Simulation summary

compound & symmetry & functional & result \\
\hline
MgAg$_5$Hg$_2$ & #55 & r2SCAN+rVV10 & calculated density 11.12 g cm⁻³; decomposition energy (negative if stable) 5 meV per atom; energy of cohesion 2.46 eV/atom; DOS(E$_F$) 0.25 per eV per atom \\
Al$_2$GeTe & #122 & DD-RSH-CAM with spin-orbit coupling & calculated energy band gap 1.50 eV \\